Compound  System  Method  Remark  Result
atomic N adsorbed on GaN(10-10), with one NH2 on each top Ga and one H on each top N  coverage 1.01 per nm²  RPBE-D3//r2SCAN+rVV10  not checked against measurements; at best metastable, as a reacted form is lower in r2SCAN+rVV10  adsorption energy (negative if bound) -1.46 eV; adsorption energy (against half a free N2 molecule) 3.60 eV
adsorbed MoF₆ on clean MgO(100)  0.71 intact molecules per nm²  r2SCAN+rVV10  not checked against measurements; a bond of the surface opens  adsorption energy (negative if bound) -2.39 eV
Hf(NMe2)4 adsorbed on amorphous Ta2O5 with 4.7 OH per nm²  coverage 0.79 per nm², intact  rev-vdW-DF2//r2SCAN+rVV10  not checked against measurements; one small patch, and a learned potential made the glass; the surface is metastable, as it has a lower form; at best metastable, as a reacted form is lower in r2SCAN+rVV10  adsorption energy (negative if bound) -1.81 eV
Ti(OiPr)4 adsorbed on Ge(100)-(2×1), with one OH and one H on each dimer, and every OH on the same side of the row  0.39 intact molecules per nm²  rev-vdW-DF2//r2SCAN+rVV10  not checked against measurements; at best metastable, as a reacted form is lower in r2SCAN+rVV10  adsorption energy (negative if bound) -0.98 eV
Sn(NMe2)4 adsorbed on fluorinated bixbyite Y2O3(111), with 3.1 bridging F per nm²  coverage 0.52 per nm², intact  ωB97M-V//r2SCAN+rVV10  not checked against measurements  adsorption energy (negative if bound) -2.44 eV
Hf(NMe2)4 adsorbed on fluorinated hexagonal La2O3(0001), with 15.0 F per nm²  0.83 intact molecules per nm²  RPBE-D3//r2SCAN+rVV10  not checked against measurements; one of several forms of this termination; the surface is metastable, as it has a lower form  adsorption energy (negative if bound) -1.41 eV
Si₂H₆ adsorbed on silicon-terminated NbSi₂(10-12) after deposition of 13.7 at./nm² of silicon  1.53 nm² surface supercell  RPBE//rev-vdW-DF2  the same calculation in rev-vdW-DF2 missed its lab check on clean surfaces; the layer has a lower arrangement that the search missed  adsorption energy (negative if bound) 0.28 eV
PF3 adsorbed on Si-terminated MnP-type RhSi(011) (axes b < a < c) precovered with 15.2 Si per nm²  1.58 nm² cell  r2SCAN+rVV10//rev-vdW-DF2  the same calculation in rev-vdW-DF2 missed its lab check on clean surfaces  adsorption energy (negative if bound) -0.37 eV
SiBr3Cl adsorbed on Si-terminated HfSi(210) (axes b < c < a)  -  rev-vdW-DF2  this method missed its lab check  adsorption energy (negative if bound) -0.88 eV; formation energy (against HCl(g), SiH4(g), HBr(g) and H2(g)) -3.91 eV
N₂H₄ adsorbed on the Ru(0001) surface precovered with 5.9 × 10^14 CH₃/cm²  1.02 nm² surface supercell  rev-vdW-DF2  this method missed its lab check on clean surfaces  adsorption energy (negative if bound) -1.26 eV; change in adsorption energy from the clean surface (positive if weaker) 0.48 eV
AlI adsorbed on aluminum-terminated Al₃Ta(110) after deposition of 17.2 at./nm² of aluminum  1.4 nm² surface supercell  RPBE//rev-vdW-DF2  the same calculation in rev-vdW-DF2 missed its lab check on clean surfaces  adsorption energy (negative if bound) -1.46 eV
InMe3 adsorbed on bare 4H-SiC(11-20)  0.93 intact molecules per nm²  HSE06-D3//r2SCAN+rVV10  the same calculation in r2SCAN+rVV10 missed its lab check; partly dissociated, with a bond stretched by over 18%; at best metastable, as a reacted form is lower in r2SCAN+rVV10  adsorption energy (negative if bound) -3.22 eV
Ru(Me-amd)2(CO)2 adsorbed on Al-terminated RuAl(100) precovered with 2.5 CH3 per nm²  1.61 nm² cell, Me-amd: N,N'-dimethylacetamidinate  rev-vdW-DF2  this method missed its lab check on clean surfaces  adsorption energy (negative if bound) -2.77 eV; change in adsorption energy from the clean surface (positive if weaker) -0.58 eV
MoI₄ on H-precovered Mo(110) (10.7 H/nm²)  1.12 nm² surface supercell  r2SCAN+rVV10//rev-vdW-DF2  the same calculation in rev-vdW-DF2 missed its lab check on clean surfaces; it may split as it lands  adsorption energy (negative if bound) -5.86 eV
dicobalt hexacarbonyl tert-butylacetylene adsorbed on clean Ti(0001)  0.84 intact molecules per nm²  rev-vdW-DF2  the same calculation in r2SCAN+rVV10 missed its lab check; the program warned about an electronic state; partly dissociated, with a bond stretched by over 18%; at best metastable, as a reacted form is lower in r2SCAN+rVV10  adsorption energy (negative if bound) -13.75 eV
MoF₆ on Si-terminated Mo₃Si(110) with a preadsorbed CH₃ density of 5.9 × 10¹⁴ cm⁻²  1.35 nm² surface supercell  optB88-vdW//rev-vdW-DF2  the same calculation in rev-vdW-DF2 missed its lab check on clean surfaces; the layer rearranges into a higher form than its reference, and a lower one may exist  adsorption energy (negative if bound) -1.86 eV; change in adsorption energy from the clean surface (positive if weaker) 0.36 eV
iPrOH adsorbed on fluorinated anatase TiO2(101), with 5.2 terminal F and 5.2 bridging F per nm²  0.86 intact molecules per nm²  r2SCAN+rVV10  not checked against measurements  adsorption energy (negative if bound) -0.73 eV
Ni(CH₂CHCH₂)₂ adsorbed on the mixed nickel/silicon-terminated (111) face of NiSi already carrying 7.8 nickel adatoms per square nanometer  1.16 nm² surface supercell  rev-vdW-DF2  this method missed its lab check on clean surfaces; an adsorbed state may be short-lived  adsorption energy (negative if bound) -3.93 eV
SiH₃CH₃ on Si-terminated C54 TiSi₂(111) with preadsorbed C₆H₆ (1.7 nm⁻²)  1.82 nm² surface supercell  r2SCAN+rVV10//rev-vdW-DF2  the same calculation in rev-vdW-DF2 missed its lab check on clean surfaces; an adsorbed state may be short-lived  adsorption energy (negative if bound) -0.49 eV
NH₂ on an AlN(10-10) slab terminated by one OH per top Al atom and one H per top N atom  1.08 intact molecules per nm²  RPBE-D3//r2SCAN+rVV10  not checked against measurements; the surface is metastable, as it has a lower form  adsorption energy (negative if bound) -0.36 eV
ScBr₃ adsorbed on the mixed aluminum/scandium-terminated (111) face of Al₃Sc already carrying 16.4 aluminum adatoms per square nanometer  1.16 nm² surface supercell  optB88-vdW//rev-vdW-DF2  the same calculation in rev-vdW-DF2 missed its lab check on clean surfaces; the surface itself rearranges  adsorption energy (negative if bound) -3.08 eV; change in adsorption energy from the clean surface (positive if weaker) 0.21 eV
SiH3(NMe2) adsorbed on α-quartz SiO2(10-10) with 7.6 vicinal silanols per nm²  coverage 0.76 per nm², intact  r2SCAN+rVV10  this method missed its lab check  adsorption energy (negative if bound) -0.76 eV
WOF₄* on Si-terminated tetragonal WSi₂(112) with W* preadsorbed at 18.5 nm⁻²  1.24 nm² surface supercell  r2SCAN+rVV10//rev-vdW-DF2  the same calculation in rev-vdW-DF2 missed its lab check on clean surfaces; an adsorbed state may be short-lived; it may split as it lands; the layer is metastable  adsorption energy (negative if bound) -6.36 eV
Mo(CO)₆ on a free-standing WS₂ monolayer  0.72 intact molecules per nm²  HSE06-D3//r2SCAN+rVV10  not checked against measurements  adsorption energy (negative if bound) -0.61 eV
CH₃OH adsorbed on a (211) rhodium surface already carrying 1.7 ethylcyclopentadienyl ligands per square nanometer  1.78 nm² surface supercell  rev-vdW-DF2  this method missed its lab check on clean surfaces  adsorption energy (negative if bound) -0.76 eV
fluorine adatom on Si-terminated IrSi(011) (lattice axes b < a < c) bearing 15.3 preadsorbed Si atoms per square nanometre  1.57 nm² surface supercell  rev-vdW-DF2  this method missed its lab check on clean surfaces; the surface itself rearranges; the layer is metastable  adsorption energy (negative if bound) -5.73 eV; change in adsorption energy from the clean surface (positive if weaker) -0.21 eV
Si(OEt)4 adsorbed on a free monolayer of MoS2, with one top S in 16 missing  0.72 intact molecules per nm²  r2SCAN+rVV10  not checked against measurements  adsorption energy (negative if bound) -0.77 eV
Ta(NMe2)5 adsorbed on clean Pt(111)  0.94 intact molecules per nm²  rev-vdW-DF2  the same calculation in r2SCAN+rVV10 missed its lab check; partly dissociated, with a bond stretched by over 18%  adsorption energy (negative if bound) -1.51 eV
N adatom on β-Si₃N₄(10-10) bearing 4.5 NH₂ and 4.5 NH groups per nm²  0.76/nm² coverage  RPBE-D3//r2SCAN+rVV10  not checked against measurements; at best metastable, as a reacted form is lower in r2SCAN+rVV10; a bond of the surface opens  adsorption energy (negative if bound) -1.72 eV; adsorption energy (against half a free N2 molecule) 3.33 eV
W(CO)6 adsorbed on amorphous HfO2 with 6.7 F per nm²  coverage 0.84 per nm², intact  r2SCAN+rVV10  not checked against measurements; one small patch, and a learned potential made the glass; the surface is metastable, as it has a lower form  adsorption energy (negative if bound) -1.00 eV
NMe3 adsorbed on Si(111), with one H on each top Si atom  0.87 intact molecules per nm²  HSE06-D3//r2SCAN+rVV10  not checked against measurements  adsorption energy (negative if bound) -0.37 eV
Al(N(CH3)2)3 adsorbed on Al/Ni-terminated NiAl(110) precovered with 8.5 CO per nm²  1.64 nm² surface supercell  optB88-vdW//rev-vdW-DF2  the same calculation in rev-vdW-DF2 missed its lab check on clean surfaces  adsorption energy (negative if bound) -0.94 eV